Computed values

r2SCAN gives AlTaTe4 in #10 (remark: doubtful: the k-mesh, or the interpolation on it, may be too coarse) a density of electronic states g(E) within roughly 0.2 eV on either side of the Fermi level of 0.260 states/eV per atom.
PBEsol gives orthorhombic platinum monogermanide a density of electronic states g(E) within roughly 0.2 eV on either side of the Fermi level of 0.245 states/eV per atom.
r2SCAN+D4 gives the (110) surface of Se in Pbam (14.5 Å film) (remark: doubtful) a density of electronic states g(E) within roughly 0.2 eV on either side of the Fermi level of 0.427 states/eV per atom.
PBE gives a (11-20)-oriented surface of TiNiSi4 in #166 (film 5.5 angstroms in thickness) a density of electronic states g(E) within roughly 0.2 eV on either side of the Fermi level of 0.579 states/eV per atom.
PBE predicts that a (010)-oriented surface of SrGa2Al2 in #44 (film 4.5 angstroms in thickness) has a density of electronic states g(E) within roughly 0.2 eV on either side of the Fermi level of 0.577 states/eV per atom.
PBE predicts that the (11-20) surface of MnFeTe2 in P-3m1 (8.3 Å film) has a density of electronic states g(E) within roughly 0.2 eV on either side of the Fermi level of 1.052 states/eV per atom, an electron spin polarization in an energy window around EF of -32.24 % and a maximum site-projected spin moment of 3.797 μ_B.
LDA predicts that an isolated sheet of HfTiS2Se2 in #6 (1 monolayer) (remark: doubtful) has a density of electronic states g(E) within roughly 0.2 eV on either side of the Fermi level of 0.144 states/eV per atom.
PBEsol gives the (001) surface of MnP-type CrP in Pnma (5.9 Å film) (remark: doubtful) a density of electronic states g(E) within roughly 0.2 eV on either side of the Fermi level of 1.275 states/eV per atom.
r2SCAN+rVV10 predicts that a (001)-oriented surface of Pt2Mo-type VNi2 in #71 (film 15.0 angstroms in thickness) has a density of electronic states g(E) within roughly 0.2 eV on either side of the Fermi level of 1.056 states/eV per atom.
PBEsol+U predicts that a thin film exposing the (001) face of CaGe (~8 Å thick) has a density of electronic states g(E) within roughly 0.2 eV on either side of the Fermi level of 0.477 states/eV per atom.
LDA gives an isolated sheet of ReSSe in #160 (thickness of 2 layers) a density of electronic states g(E) within roughly 0.2 eV on either side of the Fermi level of 0.677 states/eV per atom.
PBE+D3(BJ) gives an isolated sheet of NbSnS2Se2 in #8 (1 monolayer) a density of electronic states g(E) within roughly 0.2 eV on either side of the Fermi level of 0.437 states/eV per atom.
PBEsol predicts that TaMoN2 in #44 has a density of electronic states g(E) within roughly 0.2 eV on either side of the Fermi level of 0.394 states/eV per atom.
PBE gives Pt2Si3 in #194 a density of electronic states g(E) within roughly 0.2 eV on either side of the Fermi level of 0.292 states/eV per atom.
optB88-vdW gives a (110)-oriented surface of MoGeSi in #107 (film 11.5 angstroms in thickness) a density of electronic states g(E) within roughly 0.2 eV on either side of the Fermi level of 0.522 states/eV per atom.
PBEsol gives a thin film exposing the (001) face of NiGe (nickel monogermanide) (≈12 Å thick, Ge → Si substitution at the outermost Ge sites) a density of electronic states g(E) within roughly 0.2 eV on either side of the Fermi level of 0.426 states/eV per atom.
PBE predicts that a (0001)-oriented surface of hcp elemental lead in #194 (film 5.8 angstroms in thickness) has a density of electronic states g(E) within roughly 0.2 eV on either side of the Fermi level of 0.501 states/eV per atom.
PBEsol gives a (101)-oriented surface of Ta2Co in #140 (film 5.7 angstroms in thickness) a density of electronic states g(E) within roughly 0.2 eV on either side of the Fermi level of 1.262 states/eV per atom.
r2SCAN gives SrZn2Sb2 in #164 (remark: doubtful) a density of electronic states g(E) within roughly 0.2 eV on either side of the Fermi level of 0.017 states/eV per atom.
LDA predicts that a (11-20)-oriented surface of AgCuAl3 in #156 (film 4.2 angstroms in thickness) has a density of electronic states g(E) within roughly 0.2 eV on either side of the Fermi level of 0.369 states/eV per atom.
LDA gives an isolated sheet of ZrSnSe4 in #10 (thickness of 3 layers) a density of electronic states g(E) within roughly 0.2 eV on either side of the Fermi level of 0.265 states/eV per atom.
PBE gives a (100)-oriented surface of Ni2Cu5 in #12 (film 11.9 angstroms in thickness) (remark: doubtful) a density of electronic states g(E) within roughly 0.2 eV on either side of the Fermi level of 0.676 states/eV per atom.
PBEsol gives a thin film exposing the (111) face of Ni (nickel) (≈10 Å thick, Ni → Fe substitution at the outermost Ni sites) a density of electronic states g(E) within roughly 0.2 eV on either side of the Fermi level of 1.350 states/eV per atom, an electron spin polarization in an energy window around EF of -60.58 % and a maximum site-projected spin moment of 2.378 μ_B.
PBE predicts that a (11-20)-oriented surface of TaSiC2 in #156 (film 8.0 angstroms in thickness) has a density of electronic states g(E) within roughly 0.2 eV on either side of the Fermi level of 0.245 states/eV per atom.
PBEsol predicts that KHg2 in Imma has a density of electronic states g(E) within roughly 0.2 eV on either side of the Fermi level of 0.526 states/eV per atom.
PBEsol predicts that In4GaSb5 in #160 (remark: doubtful) has a density of electronic states g(E) within roughly 0.2 eV on either side of the Fermi level of 0.027 states/eV per atom.
PBE predicts that NiAl (nickel monoaluminide) in #198 has a density of electronic states g(E) within roughly 0.2 eV on either side of the Fermi level of 0.308 states/eV per atom.
PBEsol gives Ir4ZnAlB4 in #12 a density of electronic states g(E) within roughly 0.2 eV on either side of the Fermi level of 0.210 states/eV per atom.
PBEsol predicts that a (010)-oriented surface of TiW4 in #69 (film 4.5 angstroms in thickness) has a density of electronic states g(E) within roughly 0.2 eV on either side of the Fermi level of 1.542 states/eV per atom.
PBEsol predicts that a (010)-oriented surface of TiSi (titanium monosilicide) in #65 (film 6.3 angstroms in thickness) has a density of electronic states g(E) within roughly 0.2 eV on either side of the Fermi level of 0.756 states/eV per atom.
PBE+D3(BJ) predicts that HfSnS2Se2 in #10 (remark: doubtful) has a density of electronic states g(E) within roughly 0.2 eV on either side of the Fermi level of 0.146 states/eV per atom.
PBEsol predicts that a (100)-oriented surface of AuCuBi in #129 (film 10.5 angstroms in thickness) has a density of electronic states g(E) within roughly 0.2 eV on either side of the Fermi level of 0.366 states/eV per atom.